Relaxed structures from a DFT study of Si on C's site next to interstitial F in SiC (P63mc)

They can include metastable forms and reference structures, such as a clean host or a free molecule. Learned potentials proposed many of the starting structures, and made any amorphous part.

A periodic cell (C79FSi81, charge +3), relaxed in HSE06:
161
Lattice="-6.1457 10.6446 0 7.6821 -2.6612 -10.0564 -12.2914 -5.3223 0" pbc="T T T"
Si 1.516 -2.662 -10.053
Si -4.604 -2.643 -10.055
Si -3.085 5.307 -10.052
Si -6.144 -5.235 -10.025
Si 4.526 -2.709 -10.026
Si 3.057 0.003 -10.05
F -9.986 2.223 -8.719
Si -11.471 3.08 -8.652
C -3.022 -5.263 -8.186
C -6.232 -5.209 -8.151
C -4.617 -2.654 -8.17
C 1.478 -2.655 -8.169
C 4.449 -2.651 -8.153
C -7.701 -2.649 -8.178
C -1.54 -2.63 -8.173
C -9.183 -0.064 -8.18
C -6.134 -0.001 -8.17
C -3.071 -0.003 -8.166
C -0.007 0.01 -8.169
C 3.039 0.013 -8.166
C -1.539 2.634 -8.17
C -7.587 2.664 -8.178
C -4.573 2.661 -8.176
C 1.529 2.666 -8.169
C -6.147 5.323 -8.175
C -3.083 5.317 -8.168
C -0.032 5.256 -8.184
Si -4.607 -5.889 -7.473
Si -6.183 -3.475 -7.522
Si -3.057 -3.499 -7.549
Si -0.032 -3.547 -7.547
Si -7.653 -0.921 -7.538
Si -4.6 -0.884 -7.539
Si -1.533 -0.871 -7.54
Si 1.507 -0.884 -7.54
Si 4.545 -0.857 -7.517
Si -8.906 1.603 -7.499
Si -6.069 1.771 -7.539
Si -3.063 1.762 -7.541
Si -0.001 1.771 -7.541
Si 3.061 1.787 -7.543
Si -7.665 4.443 -7.533
Si -4.614 4.429 -7.543
Si -1.566 4.385 -7.544
Si 1.534 4.428 -7.538
Si -0.288 6.942 -7.475
Si -3.177 7.086 -7.53
C -9.218 -3.541 -5.654
C -3.085 -3.545 -5.663
C -10.761 -0.874 -5.659
C -7.68 -0.881 -5.65
C -9.222 1.782 -5.701
C -6.14 1.774 -5.651
C -7.687 4.44 -5.652
C -4.614 4.43 -5.652
C -6.157 7.093 -5.657
C -3.087 7.085 -5.652
C -7.682 -6.211 -5.649
C -6.154 -3.531 -5.642
C -4.606 -0.884 -5.642
C -1.531 -0.883 -5.623
C 1.533 -0.888 -5.629
C -12.323 1.762 -5.638
C -3.072 1.771 -5.642
C 0.003 1.769 -5.625
C -1.541 4.424 -5.647
C -10.76 4.465 -5.639
Si -1.55 -2.676 -5.051
Si -10.746 -2.643 -5.051
Si -10.771 2.67 -5.074
Si -9.207 -5.316 -5.048
Si -6.158 -5.302 -5.017
Si -7.685 -2.651 -5.02
Si -4.612 -2.656 -5.024
Si -9.222 -0.006 -5.032
Si -6.143 0.003 -5.023
Si -3.077 0.003 -5.035
Si 0.007 -0.004 -5.041
Si -7.668 2.676 -5.03
Si -4.609 2.663 -5.026
Si -1.541 2.656 -5.036
Si -9.209 5.335 -5.017
Si -6.146 5.32 -5.033
Si -3.081 5.312 -5.03
Si -0.008 5.308 -5.015
Si -4.613 7.965 -5.048
Si -1.562 7.984 -5.019
C -9.178 -5.331 -3.175
C -10.74 -2.618 -3.175
C -9.215 0.017 -3.156
C -10.756 2.658 -3.182
C -7.685 2.66 -3.154
C -7.712 7.95 -3.175
C -4.583 7.951 -3.175
C -7.678 -2.655 -3.14
C -4.609 -2.662 -3.14
C -12.292 -0.004 -3.139
C -6.145 0 -3.141
C -3.077 -0.007 -3.113
C -13.829 2.657 -3.144
C -4.609 2.658 -3.141
C -1.531 2.662 -3.115
C -12.282 5.322 -3.144
C -9.221 5.314 -3.144
C -6.145 5.315 -3.149
C -3.064 5.309 -3.146
C 0.023 -0.014 -2.988
Si -10.605 -4.348 -2.592
Si -1.585 0.911 -2.613
Si -6.148 8.698 -2.592
Si -7.65 -4.428 -2.516
Si -12.276 -1.761 -2.507
Si -6.142 -1.771 -2.509
Si -3.08 -1.797 -2.509
Si -9.196 -1.746 -2.518
Si -13.828 0.884 -2.512
Si -10.753 0.894 -2.523
Si -7.679 0.894 -2.518
Si -4.631 0.895 -2.507
Si -15.354 3.541 -2.523
Si -12.285 3.545 -2.524
Si -9.224 3.54 -2.525
Si -6.15 3.545 -2.516
Si -3.09 3.551 -2.508
Si -10.748 6.206 -2.512
Si -7.688 6.177 -2.516
Si -4.6 6.178 -2.522
Si 0.109 -0.062 -0.963
C -10.671 -4.399 -0.716
C -6.136 8.783 -0.716
C -12.283 -1.77 -0.619
C -9.211 -1.762 -0.629
C -6.142 -1.772 -0.62
C -13.828 0.883 -0.624
C -10.753 0.892 -0.632
C -7.682 0.893 -0.63
C -4.613 0.892 -0.622
C -15.358 3.545 -0.631
C -12.284 3.544 -0.631
C -9.22 3.542 -0.633
C -6.149 3.546 -0.625
C -3.078 3.536 -0.623
C -13.803 6.212 -0.63
C -10.744 6.205 -0.624
C -7.682 6.2 -0.628
C -4.604 6.189 -0.634
C -9.219 8.86 -0.62
C -1.453 0.836 -0.373
Si -7.677 -2.658 -0.003
Si -10.74 -2.64 -0.012
Si -15.361 0.001 -0.001
Si -9.217 0.015 -0.004
Si -13.814 2.657 -0.003
Si -10.751 2.66 -0.002
Si -7.687 2.663 -0.004
Si -15.314 5.315 -0.021
Si -12.272 5.316 -0.006
Si -9.218 5.309 -0.004
Si -6.149 5.316 -0.002
Si -4.58 7.949 -0.022
Si -7.695 7.962 -0.011

A periodic cell (C79FSi81, charge +1), relaxed in HSE06:
161
Lattice="-6.1457 10.6446 0 7.6821 -2.6612 -10.0564 -12.2914 -5.3223 0" pbc="T T T"
Si -4.611 -2.672 -10.055
Si -1.536 -2.657 -10.053
Si -6.142 -0.005 -10.054
Si 0.005 0.001 -10.054
Si -4.602 2.661 -10.053
Si -1.533 2.657 -10.053
Si 1.543 2.664 -10.05
Si -0.004 -5.323 -10.048
Si -3.072 -0.006 -10.048
F -4.611 -7.401 -9.209
C -6.157 -5.304 -8.169
C -3.054 -5.291 -8.161
C -7.679 -2.684 -8.181
C -4.613 -2.673 -8.17
C 1.501 -2.661 -8.176
C 4.526 -2.663 -8.201
C -1.532 -2.645 -8.17
C -9.173 -0.085 -8.182
C -6.142 -0.008 -8.171
C -3.075 -0.015 -8.167
C 0.005 0.001 -8.172
C 3.076 -0.011 -8.171
C -1.543 2.623 -8.172
C -7.604 2.665 -8.187
C -4.579 2.66 -8.173
C 1.54 2.657 -8.167
C -0.051 5.235 -8.185
C -6.152 5.319 -8.163
C -3.085 5.318 -8.174
Si -10.757 2.611 -7.696
Si -1.573 4.377 -7.553
Si -3.133 7.096 -7.556
Si -6.165 -3.542 -7.544
Si -3.053 -3.52 -7.545
Si -0.016 -3.55 -7.542
Si -7.657 -0.942 -7.544
Si -4.611 -0.9 -7.55
Si -1.529 -0.881 -7.544
Si 1.532 -0.889 -7.548
Si 4.614 -0.895 -7.536
Si -6.09 1.773 -7.547
Si -3.069 1.754 -7.548
Si 0.004 1.766 -7.547
Si 3.075 1.765 -7.549
Si -7.683 4.435 -7.521
Si -4.615 4.431 -7.541
Si 1.535 4.428 -7.54
Si -8.92 1.593 -7.441
Si -0.304 6.913 -7.447
Si -4.604 -5.912 -7.295
C -9.217 -3.547 -5.662
C -10.757 -0.867 -5.656
C -7.688 -0.888 -5.651
C -4.624 -0.894 -5.667
C -1.534 -0.881 -5.65
C 1.537 -0.886 -5.652
C -6.142 1.777 -5.653
C -3.076 1.772 -5.662
C 0.001 1.777 -5.653
C -4.612 4.437 -5.651
C -1.542 4.44 -5.667
C -6.15 7.097 -5.652
C -3.076 7.099 -5.661
C -7.662 -6.215 -5.648
C -6.158 -3.54 -5.646
C -3.07 -3.535 -5.649
C -12.328 1.758 -5.572
C -9.182 1.762 -5.567
C -7.691 4.438 -5.628
C -10.752 4.539 -5.455
Si -3.093 -0.007 -5.065
Si 3.09 -0.004 -5.06
Si -1.542 2.671 -5.06
Si 1.54 2.678 -5.06
Si -6.171 -5.282 -4.953
Si -7.689 -2.657 -5.024
Si -4.616 -2.659 -5.03
Si -1.537 -2.656 -5.041
Si -9.216 -0.013 -4.992
Si -6.15 -0.001 -5.033
Si 0.002 0.003 -5.039
Si -13.848 2.668 -4.995
Si -10.755 2.69 -4.968
Si -7.658 2.671 -4.986
Si -4.606 2.663 -5.031
Si -6.144 5.324 -5.024
Si -3.076 5.324 -5.035
Si -0.008 5.306 -4.997
Si -9.189 5.366 -4.95
Si -4.609 7.981 -5.045
C -9.185 -5.333 -3.191
C -10.747 -2.63 -3.19
C -3.113 -0.016 -3.199
C -1.544 2.689 -3.192
C -7.693 7.974 -3.159
C -4.597 7.975 -3.163
C -7.687 -2.66 -3.139
C -4.616 -2.665 -3.145
C -12.293 -0.01 -3.123
C -9.221 -0.003 -3.119
C -6.158 -0.002 -3.149
C -0.001 0.007 -3.108
C -13.833 2.664 -3.121
C -10.755 2.659 -3.105
C -7.671 2.669 -3.115
C -4.61 2.663 -3.146
C -12.304 5.332 -3.09
C -9.198 5.333 -3.088
C -6.14 5.325 -3.138
C -3.07 5.326 -3.148
Si -10.668 -4.389 -2.63
Si -1.628 0.928 -2.635
Si -6.146 8.807 -2.574
Si -7.681 -4.426 -2.497
Si -12.292 -1.783 -2.524
Si -9.214 -1.769 -2.505
Si -6.15 -1.774 -2.513
Si -3.082 -1.777 -2.532
Si -13.828 0.884 -2.506
Si -10.757 0.879 -2.493
Si -7.683 0.889 -2.505
Si -4.628 0.887 -2.528
Si -15.363 3.552 -2.519
Si -12.297 3.552 -2.488
Si -9.209 3.55 -2.488
Si -6.137 3.553 -2.5
Si -3.077 3.555 -2.523
Si -10.751 6.213 -2.493
Si -7.668 6.208 -2.491
Si -4.602 6.204 -2.517
C -10.662 -4.398 -0.792
C -1.631 0.921 -0.797
Si -0.001 0.042 -0.728
C -6.145 8.857 -0.666
C -12.291 -1.79 -0.632
C -9.219 -1.771 -0.614
C -6.151 -1.775 -0.622
C -13.826 0.882 -0.618
C -10.759 0.88 -0.611
C -7.686 0.89 -0.62
C -4.626 0.886 -0.636
C -15.36 3.55 -0.629
C -12.29 3.546 -0.607
C -9.216 3.544 -0.609
C -3.073 3.55 -0.628
C -6.139 3.553 -0.613
C -13.821 6.213 -0.614
C -10.749 6.21 -0.611
C -7.672 6.214 -0.61
C -4.606 6.214 -0.628
C -9.226 8.867 -0.639
Si -10.752 -2.663 -0.016
Si -6.158 -0.001 -0.004
Si -3.092 -0.005 -0.043
Si -16.885 2.663 -0.009
Si -4.608 2.657 -0.002
Si -1.539 2.657 -0.023
Si -15.352 5.321 -0.027
Si -3.072 5.32 -0.005
Si -10.763 7.982 -0.002
Si -7.698 7.986 -0.009

A periodic cell (C79FSi81, charge -1), relaxed in HSE06:
161
Lattice="-6.1457 10.6446 0 7.6821 -2.6612 -10.0564 -12.2914 -5.3223 0" pbc="T T T"
Si 1.535 -2.661 -10.053
Si 0.003 -0.001 -10.051
Si -1.533 2.661 -10.052
Si 1.546 2.66 -10.053
Si -3.072 5.325 -10.054
Si 0.004 -5.326 -10.034
Si -4.614 -2.663 -10.049
Si -1.536 -2.669 -10.048
Si -6.159 0.001 -10.044
Si -3.079 0.001 -10.046
Si 3.082 -0.001 -10.049
Si -4.609 2.673 -10.045
C -9.221 -0.076 -8.267
C -10.837 2.64 -8.287
C -7.603 2.643 -8.28
C -6.145 -5.33 -8.176
C -3.079 -5.241 -8.222
C -7.681 -2.674 -8.176
C -4.621 -2.651 -8.166
C 1.532 -2.658 -8.171
C 4.593 -2.658 -8.179
C -1.532 -2.649 -8.165
C -6.153 -0.006 -8.158
C -3.076 0.002 -8.163
C -0.001 0 -8.169
C 3.074 -0.004 -8.169
C -4.592 2.671 -8.164
C -1.53 2.66 -8.169
C 1.537 2.651 -8.172
C -6.142 5.322 -8.16
C -3.069 5.326 -8.17
C 0 5.313 -8.17
Si -9.221 1.734 -7.812
Si -3.078 -3.529 -7.554
Si -6.134 1.779 -7.555
Si 1.542 4.423 -7.552
Si -0.015 7.096 -7.563
Si -4.578 -6.229 -7.531
Si -6.148 -3.563 -7.543
Si -0.003 -3.551 -7.54
Si -7.693 -0.9 -7.55
Si -4.619 -0.886 -7.538
Si -1.537 -0.885 -7.541
Si 1.536 -0.887 -7.544
Si 4.615 -0.885 -7.543
Si -3.065 1.778 -7.54
Si 0.002 1.769 -7.544
Si 3.074 1.769 -7.545
Si -7.718 4.421 -7.529
Si -4.61 4.444 -7.534
Si -1.533 4.435 -7.543
Si -3.08 7.101 -7.546
F -9.219 3.574 -6.846
C -9.221 -3.551 -5.652
C -3.08 -3.539 -5.655
C -10.794 -0.96 -5.653
C -7.655 -0.945 -5.652
C -1.546 -0.892 -5.652
C 1.53 -0.876 -5.654
C -0.009 1.747 -5.655
C -12.374 1.78 -5.659
C -6.062 1.785 -5.652
C -3.042 1.775 -5.651
C -1.528 4.437 -5.655
C -3.1 7.102 -5.655
C -7.706 -6.202 -5.647
C -6.156 -3.539 -5.649
C -4.614 -0.884 -5.649
Si -9.22 1.719 -5.629
C -4.583 4.447 -5.642
C -10.858 4.535 -5.601
C -7.579 4.546 -5.601
C -6.135 7.135 -5.649
Si -6.199 -5.278 -4.998
Si -7.671 -2.683 -5.03
Si -4.614 -2.66 -5.032
Si -1.545 -2.663 -5.036
Si -12.288 0.006 -5.034
Si -6.148 0.008 -5.032
Si -3.076 0 -5.036
Si -0.013 -0.012 -5.035
Si 3.061 0.004 -5.031
Si 1.515 2.618 -5.03
Si -4.558 2.67 -5.028
Si -1.521 2.663 -5.037
Si -9.221 5.333 -5.016
Si -3.056 5.329 -5.033
Si -6.087 5.383 -5.002
Si -4.614 8.003 -5.035
Si -1.582 7.99 -5.032
Si -9.225 -0.273 -4.895
Si -10.969 2.791 -4.934
Si -7.468 2.797 -4.935
C -3.081 -0.002 -3.153
C -0.009 -0.006 -3.153
C -1.531 2.665 -3.157
C -7.689 7.979 -3.151
C -4.609 7.985 -3.154
C -9.222 -5.319 -3.145
C -10.757 -2.671 -3.141
C -7.684 -2.663 -3.143
C -4.614 -2.661 -3.143
C -12.288 0.003 -3.146
C -6.15 0.002 -3.144
C -13.834 2.665 -3.143
C -10.797 2.68 -3.065
C -7.642 2.682 -3.068
C -4.596 2.667 -3.138
C -12.309 5.332 -3.117
C -9.219 5.327 -3.128
C -6.124 5.335 -3.121
C -3.059 5.324 -3.149
C -9.222 -0.057 -3.041
Si -10.764 -4.441 -2.517
Si -7.683 -4.426 -2.508
Si -12.291 -1.774 -2.518
Si -9.217 -1.811 -2.46
Si -6.149 -1.774 -2.511
Si -3.075 -1.776 -2.518
Si -13.823 0.892 -2.513
Si -10.76 0.883 -2.493
Si -7.678 0.884 -2.497
Si -4.611 0.89 -2.516
Si -1.547 0.891 -2.535
Si -15.368 3.548 -2.525
Si -12.319 3.564 -2.465
Si -9.219 3.554 -2.501
Si -6.116 3.564 -2.471
Si -3.06 3.551 -2.514
Si -10.76 6.211 -2.506
Si -7.676 6.209 -2.509
Si -4.593 6.208 -2.519
Si -6.152 8.862 -2.532
C -1.558 0.897 -0.662
C -4.599 6.184 -0.65
C -6.149 8.855 -0.655
C -10.76 -4.437 -0.636
C -12.297 -1.77 -0.635
C -9.211 -1.792 -0.595
C -6.145 -1.772 -0.62
C -13.826 0.89 -0.621
C -10.758 0.885 -0.605
C -7.682 0.886 -0.61
C -4.614 0.888 -0.626
C -15.365 3.54 -0.648
C -9.219 3.548 -0.61
C -3.067 3.546 -0.627
C -12.307 3.557 -0.587
C -6.131 3.55 -0.595
C -13.811 6.224 -0.64
C -10.75 6.211 -0.616
C -7.677 6.205 -0.619
C -9.217 8.87 -0.625
Si -0.033 -0.002 -0.06
Si -15.339 5.326 -0.051
Si -4.609 7.949 -0.058
Si -10.761 -2.654 -0.004
Si -3.077 0.004 -0.008
Si -1.534 2.658 0
Si -3.068 5.315 -0.003
Si -7.678 7.981 -0.003

A periodic cell (C79FSi81, charge +3), relaxed in DD-r2SCAN (15.1% exact exchange):
161
Lattice="-6.1389 10.6329 0 7.6736 -2.6582 -10.0476 -12.2778 -5.3164 0" pbc="T T T"
Si -6.136 -5.229 -10.012
Si -7.669 -2.657 -10.047
Si 1.516 -2.66 -10.042
Si 4.522 -2.706 -10.013
Si -4.597 -2.64 -10.044
Si 3.056 0.003 -10.039
Si -3.081 5.301 -10.041
F -9.969 2.22 -8.705
Si -11.446 3.069 -8.645
C -3.02 -5.259 -8.176
C 1.479 -2.652 -8.16
C -7.69 -2.646 -8.169
C -4.61 -2.65 -8.161
C -1.537 -2.629 -8.164
C -9.171 -0.064 -8.171
C -6.125 -0.002 -8.161
C -3.066 -0.003 -8.158
C -0.006 0.01 -8.16
C 3.036 0.014 -8.157
C -1.536 2.632 -8.162
C -7.577 2.66 -8.168
C -4.567 2.658 -8.167
C 1.529 2.663 -8.161
C -6.139 5.317 -8.166
C -3.079 5.311 -8.159
C -0.03 5.251 -8.175
C -6.224 -5.203 -8.141
C 4.447 -2.647 -8.142
Si -4.603 -5.888 -7.466
Si -6.174 -3.472 -7.513
Si -3.053 -3.496 -7.541
Si -0.03 -3.543 -7.539
Si -7.643 -0.92 -7.53
Si -4.593 -0.883 -7.531
Si -1.531 -0.871 -7.533
Si 1.507 -0.883 -7.533
Si 4.541 -0.855 -7.507
Si -8.897 1.602 -7.492
Si -6.061 1.769 -7.53
Si -3.058 1.76 -7.533
Si 0 1.769 -7.534
Si 3.058 1.786 -7.535
Si -7.656 4.437 -7.524
Si -4.608 4.424 -7.534
Si -1.563 4.381 -7.536
Si 1.534 4.423 -7.529
Si -0.281 6.937 -7.468
Si -3.17 7.078 -7.521
C -3.079 -3.541 -5.656
C -10.748 -0.874 -5.652
C -9.211 1.78 -5.697
C -6.149 7.085 -5.65
C -7.673 -6.203 -5.642
C -9.206 -3.537 -5.648
C -6.146 -3.526 -5.634
C -7.67 -0.88 -5.644
C -4.6 -0.883 -5.635
C -1.528 -0.882 -5.618
C 1.533 -0.887 -5.624
C -12.308 1.76 -5.632
C -6.132 1.772 -5.644
C -3.067 1.769 -5.636
C 0.004 1.767 -5.619
C -7.677 4.435 -5.646
C -4.608 4.425 -5.646
C -1.538 4.419 -5.64
C -10.748 4.46 -5.633
C -3.083 7.078 -5.645
Si -10.758 2.667 -5.069
Si -9.196 -5.31 -5.041
Si -6.15 -5.296 -5.011
Si -4.605 -2.653 -5.017
Si -1.546 -2.673 -5.044
Si -10.733 -2.64 -5.044
Si -7.675 -2.648 -5.013
Si -9.21 -0.007 -5.026
Si -6.135 0.003 -5.017
Si -3.072 0.002 -5.03
Si 0.008 -0.004 -5.04
Si -7.659 2.673 -5.024
Si -4.603 2.66 -5.019
Si -1.538 2.654 -5.031
Si -9.198 5.329 -5.011
Si -6.138 5.314 -5.026
Si -3.077 5.306 -5.023
Si -0.007 5.301 -5.008
Si -4.607 7.956 -5.041
Si -1.559 7.975 -5.013
C -9.168 -5.324 -3.17
C -10.727 -2.616 -3.17
C -9.203 0.017 -3.152
C -10.743 2.655 -3.178
C -7.675 2.657 -3.15
C -7.701 7.942 -3.169
C -4.578 7.943 -3.17
C -7.668 -2.652 -3.135
C -4.602 -2.659 -3.135
C -12.278 -0.004 -3.135
C -6.136 0 -3.137
C -3.072 -0.007 -3.11
C -13.813 2.654 -3.139
C -4.602 2.655 -3.136
C -1.528 2.658 -3.112
C -12.268 5.317 -3.139
C -9.209 5.309 -3.14
C -6.137 5.309 -3.144
C -3.06 5.303 -3.141
C 0.023 -0.013 -2.984
Si -10.592 -4.343 -2.585
Si -1.582 0.91 -2.613
Si -6.14 8.688 -2.585
Si -7.641 -4.423 -2.512
Si -12.261 -1.759 -2.503
Si -6.133 -1.769 -2.505
Si -3.075 -1.795 -2.504
Si -9.184 -1.744 -2.514
Si -13.811 0.883 -2.508
Si -10.74 0.893 -2.519
Si -7.669 0.893 -2.514
Si -4.624 0.894 -2.502
Si -15.335 3.537 -2.519
Si -12.27 3.541 -2.52
Si -9.212 3.536 -2.521
Si -6.142 3.541 -2.512
Si -3.085 3.547 -2.504
Si -10.735 6.199 -2.508
Si -7.678 6.171 -2.512
Si -4.594 6.171 -2.518
Si 0.107 -0.06 -0.969
C -10.659 -4.396 -0.713
C -6.128 8.776 -0.712
C -12.268 -1.769 -0.616
C -9.199 -1.76 -0.627
C -6.134 -1.77 -0.617
C -13.811 0.882 -0.622
C -10.74 0.89 -0.63
C -7.672 0.892 -0.628
C -4.606 0.891 -0.619
C -15.34 3.541 -0.629
C -12.269 3.541 -0.629
C -9.208 3.539 -0.631
C -6.141 3.542 -0.623
C -3.073 3.532 -0.621
C -13.787 6.205 -0.627
C -10.732 6.199 -0.622
C -7.672 6.193 -0.626
C -4.598 6.183 -0.631
C -9.208 8.851 -0.617
C -1.448 0.835 -0.366
Si -7.667 -2.655 -0.001
Si -10.727 -2.638 -0.01
Si -9.206 0.014 -0.002
Si -13.797 2.654 -0.001
Si -10.738 2.658 0
Si -7.677 2.66 -0.003
Si -15.296 5.309 -0.019
Si -12.258 5.31 -0.004
Si -9.207 5.303 -0.002
Si -6.141 5.31 0
Si -4.573 7.941 -0.02
Si -7.685 7.953 -0.01

A periodic cell (C79FSi81, charge +1), relaxed in DD-r2SCAN (15.1% exact exchange):
161
Lattice="-6.1389 10.6329 0 7.6736 -2.6582 -10.0476 -12.2778 -5.3164 0" pbc="T T T"
Si -0.004 -5.316 -10.041
Si -1.534 -2.653 -10.045
Si -3.069 -0.005 -10.041
Si 0.005 0.002 -10.046
Si -4.596 2.66 -10.045
Si -1.531 2.655 -10.045
Si 1.541 2.663 -10.043
F -4.608 -7.4 -9.212
C -6.15 -5.296 -8.164
C -3.05 -5.284 -8.155
C -7.67 -2.679 -8.175
C -4.608 -2.669 -8.165
C 1.501 -2.657 -8.171
C 4.522 -2.659 -8.194
C -1.53 -2.641 -8.165
C -9.163 -0.083 -8.176
C -6.134 -0.007 -8.165
C -3.071 -0.013 -8.161
C 0.005 0.002 -8.166
C 3.072 -0.009 -8.165
C -1.541 2.623 -8.167
C -7.596 2.662 -8.181
C -4.575 2.658 -8.167
C 1.538 2.655 -8.162
C -0.05 5.232 -8.178
C -6.145 5.315 -8.158
C -3.081 5.312 -8.168
Si -10.745 2.613 -7.706
Si -3.128 7.09 -7.55
Si -6.158 -3.536 -7.539
Si -3.049 -3.515 -7.539
Si -0.015 -3.545 -7.537
Si -7.648 -0.939 -7.539
Si -4.606 -0.898 -7.544
Si -1.527 -0.879 -7.539
Si 1.53 -0.887 -7.542
Si 4.608 -0.893 -7.531
Si -6.084 1.772 -7.542
Si -3.066 1.754 -7.542
Si 0.004 1.765 -7.542
Si 3.071 1.764 -7.544
Si -7.674 4.432 -7.516
Si -4.61 4.427 -7.536
Si -1.57 4.375 -7.547
Si 1.533 4.424 -7.535
Si -8.915 1.595 -7.438
Si -0.298 6.91 -7.443
Si -4.599 -5.908 -7.293
C -9.207 -3.542 -5.658
C -10.745 -0.866 -5.652
C -4.618 -0.892 -5.664
C -3.073 1.771 -5.658
C -1.541 4.435 -5.662
C -3.074 7.092 -5.657
C -7.654 -6.207 -5.645
C -6.151 -3.535 -5.643
C -3.067 -3.53 -5.645
C -7.679 -0.887 -5.647
C -1.532 -0.879 -5.646
C 1.535 -0.884 -5.648
C -12.315 1.756 -5.569
C -9.172 1.76 -5.565
C -6.135 1.776 -5.649
C 0.001 1.776 -5.65
C -7.683 4.434 -5.625
C -4.607 4.432 -5.647
C -6.143 7.09 -5.649
C -10.74 4.533 -5.456
Si -3.089 -0.006 -5.061
Si 3.086 -0.003 -5.056
Si -1.54 2.669 -5.056
Si 1.539 2.676 -5.057
Si -6.163 -5.277 -4.951
Si -7.68 -2.653 -5.021
Si -4.611 -2.655 -5.027
Si -1.535 -2.653 -5.038
Si -9.205 -0.013 -4.989
Si -6.143 0 -5.03
Si 0.002 0.004 -5.035
Si -13.833 2.665 -4.992
Si -10.743 2.687 -4.965
Si -7.65 2.669 -4.984
Si -4.601 2.661 -5.028
Si -6.138 5.319 -5.021
Si -3.073 5.319 -5.032
Si -0.009 5.301 -4.995
Si -4.605 7.973 -5.041
Si -9.18 5.36 -4.949
C -9.175 -5.326 -3.19
C -10.735 -2.626 -3.188
C -3.109 -0.014 -3.197
C -1.542 2.687 -3.191
C -7.684 7.966 -3.158
C -4.593 7.968 -3.161
C -7.679 -2.656 -3.138
C -4.611 -2.661 -3.144
C -12.279 -0.009 -3.122
C -9.21 -0.002 -3.119
C -6.151 -0.001 -3.147
C -0.001 0.008 -3.104
C -13.818 2.662 -3.121
C -10.743 2.658 -3.105
C -7.663 2.667 -3.115
C -4.605 2.661 -3.145
C -12.29 5.327 -3.091
C -9.188 5.328 -3.089
C -6.133 5.32 -3.137
C -3.067 5.322 -3.147
Si -10.655 -4.382 -2.627
Si -1.628 0.929 -2.632
Si -6.139 8.797 -2.572
Si -7.671 -4.421 -2.497
Si -12.278 -1.779 -2.524
Si -9.204 -1.765 -2.505
Si -6.144 -1.771 -2.512
Si -3.079 -1.774 -2.531
Si -13.813 0.884 -2.505
Si -10.745 0.879 -2.493
Si -7.675 0.889 -2.504
Si -4.623 0.887 -2.527
Si -15.346 3.549 -2.518
Si -12.283 3.549 -2.488
Si -9.199 3.548 -2.488
Si -6.13 3.55 -2.5
Si -3.074 3.552 -2.522
Si -10.739 6.207 -2.492
Si -7.66 6.202 -2.491
Si -4.597 6.198 -2.516
C -10.649 -4.392 -0.793
C -1.631 0.921 -0.798
Si -0.001 0.044 -0.737
C -6.139 8.849 -0.667
C -12.277 -1.786 -0.633
C -9.208 -1.768 -0.615
C -6.144 -1.772 -0.623
C -13.811 0.882 -0.62
C -10.746 0.881 -0.612
C -7.677 0.89 -0.621
C -4.62 0.886 -0.637
C -15.343 3.547 -0.63
C -12.276 3.543 -0.608
C -9.206 3.542 -0.61
C -3.07 3.548 -0.629
C -6.133 3.55 -0.615
C -13.805 6.206 -0.615
C -10.737 6.204 -0.612
C -7.663 6.209 -0.611
C -4.601 6.209 -0.628
C -9.216 8.859 -0.64
Si -10.74 -2.658 -0.018
Si -12.279 -0.009 0
Si -6.151 0 -0.006
Si -3.088 -0.004 -0.044
Si -16.866 2.661 -0.01
Si -13.809 2.654 0.001
Si -4.603 2.655 -0.004
Si -1.538 2.656 -0.025
Si -15.335 5.316 -0.029
Si -3.069 5.315 -0.006
Si -10.752 7.974 -0.003
Si -7.69 7.979 -0.009
